Simulation summary

We ran HSE06 on r²SCAN geometries on the recoil ejection of HfF2 from the surface of monoclinic HfO2(-111), starting from the bare surface, with 2 F put in place of O at 10.7 per nm² (recoil group: whole HfF2, direction: outward normal, Hf-F bonds to surface: 4, depth of group's Hf below highest atom: 1.63 Å, cell: 1.31 nm², temperature: 0 K) (remark: not checked against measurements) and found that its single-point removal energy of neutral HfF2 with no geometry optimization is 16.30 eV.